Computed values

When HfTiSn2S5Se3 (space group Pm, no. 6) is calculated with r2SCAN+rVV10 (remark: doubtful: it includes the strain energy of another functional's geometry), the Ti2Sn2S5Se3–Hf2Sn2S5Se3 mixing energy (Pm endmembers as reference) is -2.937 meV per atom.